Calculations on CH$_3$O on CH$_2$CHCH$_2$-precovered Ir(111) (2.9 CH$_2$CHCH$_2$/nm²) (surface cell area 1.03 nm²) with RPBE//rev-vdW-DF2 (remark: the same calculation in rev-vdW-DF2 missed its lab check on clean surfaces) yield a formation energy (against CH4(g), H2O(g) and H2(g)) of 2.23 eV and a change in adsorption energy from the clean surface (positive if weaker) of 0.24 eV.
With r²SCAN+rVV10, we obtain for the reaction H2Se(g) → SeH* + H* (dissociative adsorption) at facing atoms of two dimer rows (bare Si and bare Si) on clean (001) surface of silicon with 2×1 periodicity (2.36 nm² surface cell) (remark: a state with two lone dangling bonds may have a lower, spin-polarized form) a zero-point correction to the reaction energy (from the separated reactants to the product) of 0.08 eV.
Calculations on In substituting for Ga at an undissociated screw dislocation in cubic gallium monophosphide (GaP) (space group F-43m) (Burgers vector 1/2⟨110⟩, line along ⟨110⟩, core structure: glide set, reconstructed with a double period, one defect per 15.4 Å of line) with HSE06 on r²SCAN geometries (remark: the same calculation in r2SCAN missed its lab check in Si) yield a binding energy to the dislocation (positive if they attract, charge 0) of 0.31 eV.
With DFT-r2SCAN, we obtain for the Y$_\text{Al}$–C$_\text{N}$ complex in 2H-aluminium nitride (charge +3, C1 symmetry, local vibrational mode: the only one, mainly a stretch of N-C) (remark: the structure may be metastable in r2SCAN) a share of the mode's kinetic energy (on the defect's C) of 0.58, a share of the mode's kinetic energy (on an N 1.40 Å from the defect's C) of 0.39 and an angle of the motion from the c axis (for the defect's C) of 30 degrees.
Calculations on the gas-phase protolysis SiCl(CH3)3 + HBr → SiBrCl(CH3)2 + CH4 with PBE0-D3(BJ)//ωB97X-D3(BJ) yield a reaction enthalpy at 298 K of -95.3 kJ/mol.
Calculations on Rh on Al's site in Al4Sb3As (space group P-43m) (an ordered alloy) with r²SCAN+rVV10 with HSE06 band edges (remark: spin-orbit coupling matters here, and is left out; less sure for a partly filled d or f shell; a lower state may be missing) yield a transition level above valence band (+1/0) of 0.49 eV, a transition level below conduction band (+1/0) of 0.93 eV, a transition level above valence band (0/-1) of 1.06 eV and a transition level below conduction band (0/-1) of 0.37 eV.
Calculations on a Pd$_\text{i}$ center in tetragonal ordered Mg$_{0.5}$Zn$_{0.5}$Se (space group P-4m2) (alloy with an ordered atomic arrangement) with DFT-HSE06 (remark: a lower state may be missing; a further charge may be stable; a charge may not be stable; this method missed its lab check) yield a highest stable charge of 2 e.
Calculations on HfO$_2$ (polar orthorhombic Pca2₁) doped with In on 6.25% of the cation sublattice and charge-balanced by vacancies on 1.56% of O sites (epitaxially strained to the (001) plane of the polar phase at +2% biaxial strain, in its own lowest-energy orientation, single Hf$_{30}$In$_2$O$_{63}$ SQS) with HSE06 on r²SCAN+rVV10 geometries (remark: not checked against measurements) yield an energy relative to the polar Pca21 film of -11.6 meV per formula unit.
Calculations on an O atom (bonded to 2 In and 1 Zn; 3.00 Å from the defect) at interstitial H (charge -1; as H on metal; nearest metals In at 1.8 Å, In at 1.9 Å, Zn at 2.2 Å, Zn at 3.5 Å and In at 3.5 Å) in amorphous In-Zn oxide (In:Zn = 5:1) with DFT-r2SCAN (remark: not checked against measurements; a learned potential made the glass; usually not the lowest form at this charge; without the cell's charged background, about 0.2 eV higher per unit of positive charge; with the core hole its sign may differ) yield an initial-state O 1s binding-energy shift (relative to its element's mean in the defect-free film) of -0.62 eV and an initial-state O 1s binding-energy shift (relative to the same atom without the defect) of 0.14 eV.
Calculations on the recoil ejection of H2O from the surface of initially bare amorphous InGaZnO4, then modified (added HF: 7.7 per nm²) (kick along the outward normal to the group H2O as a whole, which has 1 O-Zn bond to the surface and whose O lies 0.65 Å below the highest atom, 1.16 nm² cell at 0 K, one trajectory after a recoil of 1.765 eV) with r²SCAN molecular dynamics (remark: may be off, as the trajectory didn't conserve energy well; a learned potential made the glass) yield a gain in potential energy (at 13.3 fs) of 0.42 eV, a gain in potential energy (at 26.8 fs) of 0.76 eV, a gain in potential energy (at 44.8 fs) of 1.03 eV, a gain in potential energy (at 64.3 fs) of 1.20 eV, a gain in potential energy (at 85.3 fs) of 1.26 eV and a gain in potential energy (at 109.3 fs) of 1.30 eV.
With ωB97M-V without VV10//ωB97X-D3(BJ), we obtain for gaseous PtCpMe3 (name: (cyclopentadienyl)trimethylplatinum) a dipole moment of 1.67 D.
Calculations on SiMe2(NMe2)2 adsorbed on bare InP(110) (non-dissociative adsorption, θ = 0.68 nm⁻²) with r²SCAN+rVV10 yield a shortest bond from adsorbate N to surface In of 2.38 Å, a largest change in Si-N bond length on adsorption of 0.103 Å, a largest change in C-N bond length on adsorption of 0.036 Å and a largest change in Si-C bond length on adsorption of -0.015 Å.
Calculations on an unsupported (101) nanosheet comprising 6 cationic layers of t-Hf$_{0.5}$Zr$_{0.5}$O$_2$ (P42/nmc) (indexed on a 3.6 × 3.6 × 5.2 Å cell, Hf and Zr in alternate planes, with 2 H2O taken up on each face, doped with 1 Ti for Hf per 45 Å² cell, dopants in the outermost cation layer at the face with the higher vacuum level before doping) with one-shot HSE06 on r²SCAN+rVV10 orbitals and geometries (remark: not checked against measurements; sensitive to the arrangement of H; the k-mesh can miss a band edge) yield an ionisation energy (face with the higher vacuum level before doping) of 7.62 eV, an ionisation energy (face with the lower vacuum level before doping) of 7.42 eV, an electron affinity (face with the higher vacuum level before doping) of 2.11 eV, an electron affinity (face with the lower vacuum level before doping) of 1.91 eV and a calculated band gap (counting any surface states) of 5.5 eV.
Calculations on the Cl$_\text{C}$–As$_\text{Si}$ complex in 4H-carborundum (on a hexagonal Si lattice site and a quasi-cubic C lattice site, total spin moment 1 μB in the +3 charge state and 0 μB in the +2 charge state) with HISS (remark: the pair isn't bound at some charges; such values missed their lab check) yield an emission width at 0 K (electron capture at charge +3) of 0.34 eV and an emission width at 0 K (hole capture at charge +2) of 0.39 eV.
Calculations on an O atom (in C11H20O2; bonded to H and C; donating an H bond to O) of reacted 2,2,6,6-tetramethyl-3,5-heptanedione (enol) (turned into C12H23O2 (with CH3 from the slab, on Si)) on TMS-silylated amorphous SiO$_2$ with 2.1 O-SiMe3 and 2.1 OH per nm² (0.69 nm⁻² coverage) with r²SCAN on r²SCAN+rVV10 geometries (remark: one small patch, and a learned potential made the glass; the surface is metastable, as it has a lower form; other products may be lower) yield a Bader charge of O (ground state) of -1.21 e, a Bader charge of O (with the core hole, counting its charge) of -0.80 e and an adsorbate's gain of Bader electrons with the core hole (which overstates the charge transfer) of 0.13.
With DD-RSH-CAM, we obtain for a substitutional Er impurity at the Ge site in tetragonal germanium(IV) oxide (remark: a charge may not be stable; this method missed its lab check on levels) an emission width at 300 K (electron capture at charge 0) of 0.80 eV.